compound; space group; case; functional; DOS near EF (about ±0.2 eV) [states/eV per atom]; spin polarisation in the vicinity of the Fermi level [%]; largest atomic spin magnetic moment [μ_B]
Ti4CoAg; P4/mmm; -; HSE06 hybrid DFT; 0.461; 12.02; 1.554
NaNiO2; Pmmn; (100) surface, 11.2 Å film; DFT (PBEsol); 0.515; -41.21; 1.377